Computed values

RuBi4Br2 [I4/m], +3% biaxial strain in the (110) plane, other dimensions held by PET-OMat-S+D3(BJ) (machine-learned potential) → ΔE vs. the undeformed cell 5.522 meV atom⁻¹, average in-plane stress (tensile positive) 0.766 GPa
iron(III) iodide [#148] by PBEsol+SOC → net spin moment 1.12 μB per atom
Na<sub>3</sub>MoO<sub>4</sub> [#121], at the lattice parameters of Na<sub>3</sub>CrO<sub>4</sub> by TASK → max. atomic spin moment m<sub>s</sub> 0.740 μB
CsRbNiC<sub>2</sub> [#187], at the lattice parameters of CsRbPtC<sub>2</sub> by r²SCAN → calculated lowest direct bandgap 1.018 eV
CdBe<sub>2</sub>S<sub>2</sub>Se [#160] by HSE06 → calculated E<sub>g</sub> 2.04 eV
Sr<sub>3</sub>MoS<sub>6</sub> [#14] by PET-MAD-S 1.6 (machine-learned potential) (remark: without LO-TO splitting) → highest optical phonon frequency at Γ 398 cm^-1
Ca<sub>8</sub>Pt [#225] by PBEsol → softest optical mode frequency at q = 0 (negative if unstable) 65.58 cm^-1
Sr<sub>4</sub>PbSnS<sub>6</sub> [#12] by PET-MAD-S 1.6 (machine-learned potential) → volume per atom 27.1 Å3/atom